Calculations on Co4Cu7Si in P-43m with PBE yield a mean density of states in a window of roughly ±0.4 eV centred on E_F of 1.131 states/eV per atom, a degree of spin polarisation around E_F of -57.15 %, a largest atomic spin magnetic moment of 1.060 μ_B and a formation energy referenced to the Fm-3m phases of CoSi2 and CoCu2 of -12.91 meV per atom.